With vdW-DF2, we obtain for v_Ge⁰ (site 1 of 2) in tetragonal ordered Sn0.1Ge0.3Si0.6 (I-4m2) (30-site supercell, all Δμ = 0 relative to the elemental phases) (remark: doubtful: it includes the strain energy of another functional's geometry) a formation energy of 2.6 eV.